Within DFT-HSE06, alpha-P3N5 (C2/c) is found to have a theoretical lowest direct bandgap of 5.33 eV.